Computed values

Crystal  Symmetry  Case  Functional  Remark  Surface energy σ [J m⁻²]
sodium lithium zinc selenide (NaLiZnSe₂)  C2/m  (010)-oriented surface, film 6.1 angstroms in thickness  SevenNet-0 (machine-learned potential)  -  0.41
Ti$_3$Ta (100)  Imm2  d$_{slab}$ = 4.2 Å  PET-OMAD-S (machine-learned potential)  -  1.97
RhCo$_3$Pt$_2$ (10$\bar{1}$0)  P$\bar{3}$m1  d$_{slab}$ = 4.6 Å  r2SCAN meta-GGA  -  2.04
V$_5$Mo$_4$Rh (101)  P4/mmm  d$_{slab}$ = 8.9 Å  r2SCAN meta-GGA  -  3.13
Sr$_2$Zn$_3$ (110)  Cmce  d$_{slab}$ = 5.0 Å  DFT-LDA  doubtful: it includes the strain energy of another functional's geometry  0.70
Hf$_6$Fe$_5$Ni (001)  Immm  d$_{slab}$ = 19.8 Å  DFT (PBEsol)  -  2.37
RhPt$_3$ (11$\bar{2}$0)  R$\bar{3}$m  d$_{slab}$ = 6.9 Å  vdW-DF-cx  doubtful: it includes the strain energy of another functional's geometry  2.73
CaSn2S3  I4/mmm  (110) surface, 11.4 Å film  r2SCAN+SOC  doubtful: the reference from which the result counts may be unsound  0.09
CeTi$_2$O$_6$ (11$\bar{2}$0)  P$\bar{3}$1m  d$_{slab}$ = 5.1 Å  r2SCAN meta-GGA  -  0.96
ScZr$_2$Au$_6$ (010)  C2/m  d$_{slab}$ = 23.0 Å  r2SCAN+SOC  doubtful: it includes the strain energy of another functional's geometry  1.04
wurtzite-derived CdGeN$_2$ (010)  -  d$_{slab}$ = 3.4 Å  HSE06 hybrid DFT  -  1.38
SrPd2Al  Pmmn  (010) surface, 6.9 Å film  PET-MAD-S 1.6 (machine-learned potential)  -  1.16
Co2Ni3As2  Ibam  (010) surface, 11.0 Å film  PET-OMat-S (machine-learned potential)  -  1.93
SrCa$_2$Zn$_3$ (110)  P4/mmm  d$_{slab}$ = 10.4 Å  HSE06 hybrid DFT  doubtful: it includes the strain energy of another functional's geometry  0.62
Sr2Pd2In3  C2/m  (001) surface, 7.0 Å film  rMS-RPBEl  doubtful: it includes the strain energy of another functional's geometry  0.84
Zr2NiZn3  P63/mmc  (10-10) surface, 8.8 Å film  HSE06 hybrid DFT  doubtful: it includes the strain energy of another functional's geometry  1.47
CaLa5  P4/mmm  (110) surface, 10.3 Å film  HSEsol  doubtful: it includes the strain energy of another functional's geometry  0.75
PtPd$_8$Sn$_2$ (001)  Immm  d$_{slab}$ = 17.8 Å  DFT (PBEsol)  -  1.60
CsNa$_2$H$_2$F (010)  Immm  d$_{slab}$ = 9.2 Å  r2SCAN meta-GGA  -  0.25
TiAl2  Pmmn  (010) surface, 7.5 Å film  r2SCAN meta-GGA  -  1.63
Si$_2$C (110)  I4$_1$/amd  d$_{slab}$ = 6.9 Å  DFT (PBEsol)  doubtful: the reference from which the result counts may be unsound  2.03
Cs$_3$Cl$_2$Br (10$\bar{1}$0)  P$\bar{3}$m1  d$_{slab}$ = 12.8 Å  r2SCAN meta-GGA  -  0.30
TiCoAl$_2$ (11$\bar{2}$0)  R3m  d$_{slab}$ = 8.5 Å  r2SCAN meta-GGA  -  1.38
Hf2AlC MAX phase  P63/mmc  (10-10) surface, 5.6 Å film  DFT (PBEsol)  -  2.48